Calculated properties

C49 HfSi2(001), 9.1 Å slab | GGA-PBE (remark: doubtful) | density of electronic states g(E) within roughly 0.2 eV on either side of the Fermi level: 0.302 states/eV per atom